Computed values

1. BaPtSb₂ in #10: hybrid DFT (HSE06) bulk modulus B 48 GPa
2. InBPSb in #160, -1.5% uniaxial deformation along [0001]: B1WC computed E_gap 1.26 eV
3. SrTaPt in #129: SevenNet-l3i5 (machine-learned potential) (remark: doubtful: it relaxed to a cell whose proportions differ from the given one's by over 8%) bulk modulus B 76 GPa
4. Ba₄HfSnO₈ in #65: DFT-PBEsol electron effective mass 0.51 m0
5. GdAlO₃ in #167: r2SCANh magnetic moment 1.40 μB per atom
6. Ba₂LaTaSe₆ in #148: hybrid DFT (HSE06) bulk modulus B 50 GPa
7. TaTiMn4 in F-43m: DFT (LDA) magnetic moment 0.00 μB per atom
8. ScGa₂AlN₄ in #166: DFT-PBEsol E_f -0.91 eV atom⁻¹